Q: What does scalar-relativistic r²SCAN give for the Sc–Lu pair (neutral atoms, isolated) (lowest-energy state found, ratio of the interatomic potential to the unscreened nuclear repulsion) (remark: not checked against measurements)?
A: The screening function (2.2 Å apart) is -2.3e-05 and the screening function (2.4 Å apart) is -0.000109.

Task: estimate the DFT (r2SCAN) result for layered hexagonal (held flat) AlN with In on 33.3% of the cation sites (clamped to the wurtzite phase's (0001) plane at +3% biaxial strain, one quasi-random Al32In16N48 cell) (remark: the same calculation in HSE06 missed its lab check).
Answer: computed band gap (counting any defect levels) 2.02 eV

Q: What does r²SCAN-D4/SMD//B3LYP-D4 give for the aqueous cleavage of the Si-O bond of Si(OSiH3)(OH)2-OSiH3 (a cluster model of SiO2) by water (helped by NH3) (3 further explicit waters, etchant at 1 mol/L, associative path) (remark: this method missed its lab check; the change with temperature is unreliable)?
A: The log10 of the Eyring rate per bond in s⁻¹ (80 °C, 1 mol/L of etchant) is 2.5.

Q: What does DFT (r2SCAN) give for an O atom (bonded to 3 In and 1 Ga; 3.03 Å from the defect) at an O vacancy (charge 0; the missing O was bonded to 2 In and 1 Ga; nearest metals Ga at 1.6 Å, In at 1.7 Å, In at 2.2 Å, Zn at 3.8 Å and In at 3.9 Å) in amorphous In-Ga-Zn oxide (In:Ga:Zn = 2:1:1) (remark: not checked against measurements; a learned potential made the glass; with the core hole its sign may differ)?
A: The initial-state O 1s binding-energy shift (relative to its element's mean in the defect-free film) is 0.26 eV and the initial-state O 1s binding-energy shift (relative to the same atom without the defect) is 0.09 eV.

Q: What does r²SCAN+rVV10 give for EtSH adsorbed on a free monolayer of h-BN (not dissociated, surface concentration 0.74E14 cm-2)?
A: The deformation energy of the surface is 0.00 eV, the deformation energy of the adsorbate is 0.00 eV, the interaction energy of the deformed adsorbate and surface is -0.31 eV and the nonlocal dispersion term of the adsorption energy is -0.19 eV.

Task: estimate the PBEsol ΔSCF on r²SCAN+rVV10 geometries result for a C atom (in C6H15InN; bonded to 2 H, C and In) of reacted (3-dimethylaminopropyl)dimethylindium (split into C6H15InN (on Cu) and CH3 (on Cu)) on pristine Cu(111) (at a coverage of 1.14/nm²) (remark: its lab check passed, but had no case like this; other products may be lower).
Answer: core-level C 1s binding energy (from the Fermi level, calibrated to one measured line) 283.73 eV

Q: What does PBEsol on r²SCAN+rVV10 geometries give for a free-standing (101) film of 8 cation layers cut from polar orthorhombic (Pca21) Hf0.5Zr0.5O2 (polar axis c, Hf and Zr in alternate planes, with 4 H2O taken up on each face and 1 × (H⁺ taken off on the positive face and H⁺ added on the negative face) per 37 Å² cell) (remark: not checked against measurements)?
A: The surface energy (mean of both faces, relative to the crystal and free H2O at 0 K) is -0.59 J/m², the energy relative to the bulk monoclinic (P21/c) phase and free H2O at 0 K is -114.2 meV per cation, the energy of the crystal that it was cut from relative to the bulk monoclinic (P21/c) phase is 55.2 meV per cation and the energy change from the bare film (per cell, taking up H2O, negative if favorable) is -11.127 eV.

Q: What does RPBE//r²SCAN+rVV10 give for the reaction YCl3* → Y vacancy + YCl3(g) at a top Y atom (originally bonded to 3 O and 3 F) on fluorinated bixbyite Y2O3(111), with 3.1 F per nm² (1.94 nm² cell) (remark: not checked against measurements; a state may be metastable)?
A: The desorption energy of the etch product is 5.65 eV.